[rev-vdW-DF2] cyclo[C(C(C)(CH2))CHCHCCHCH]_ad + O_ad → cyclo[C(C(C)(CH))CHCHCCHCH]_ad + OH_ad on the (10-11) surface of Ru (remark: this method missed its lab check): activation barrier from the separately adsorbed reactants = 1.72 eV
[optB88-vdW//rev-vdW-DF2] the reaction CH2CHCHCH2* + O* → CH2CHCHCH* + OH* on Rh(111) (remark: the same calculation in rev-vdW-DF2 missed its lab check): activation barrier from the separately adsorbed reactants = 1.54 eV
[RPBE//rev-vdW-DF2] reaction Mo(N(CH3)2)2* + H* → Mo(N(CH3)2)* + HN(CH3)2* on Mo(111) (remark: a lower minimum lies just before the saddle): activation barrier from the separately adsorbed reactants = 1.40 eV